r2SCAN shifted to the HSE06 gap predicts that ZnRb₄H₆ in Cm, monoclinic has a refractive index at long wavelengths of 1.64, an electronic permittivity of 2.69, a refractive index at 589 nm of 1.69, a birefringence at long wavelengths of 0.020, a birefringence at 589 nm of 0.027 and a Abbe number of 19.
r2SCAN gives PtCoMn₂N in P4/mmm, tetragonal a volume of 12 Å³/atom.
HSE06 predicts that AgLiF₄ in C2/m, monoclinic has a computed band gap of 2.9 eV.
r2SCAN+U gives K2Cu(CO3)2 in Fdd2 a site moments (Cu) of 0.69 μB.
r2SCAN gives Ti3InO in Imma a mean Bader charge (Ti) of 0.92 e, a mean Bader charge (In) of -1.26 e and a mean Bader charge (O) of -1.51 e.
r2SCAN predicts that Pd₂Mg₂CaGe₂ in R3̄m, rhombohedral has a field gradient Vzz (Ca) of -0.33 ×10²¹ V/m², a field gradient's asymmetry (Ca) of 0.00, a quadrupole coupling size (Ca) of 0.330 MHz, a highest NQR line (Ca) of 0.071 MHz, a field gradient Vzz (Mg) of 0.75 ×10²¹ V/m² and a field gradient's asymmetry (Mg) of 0.00.
r2SCAN gives CuGdAs₂ in P4/nmm, tetragonal a plasma frequency of 5.19 eV, a rms Fermi velocity of 10.3 ×10⁵ m/s, a resistivity times mean free path of 20.9 ×10⁻¹⁶ Ω m², a lowest plasma frequency of 0.74 eV, a highest plasma frequency of 6.33 eV and a resistivity times mean free path along best axis of 14.0 ×10⁻¹⁶ Ω m².
r2SCAN+rVV10 gives C₄H₁₂N₁₀O₈ in P1̄, triclinic a distance to the next valence band of 0.65 eV.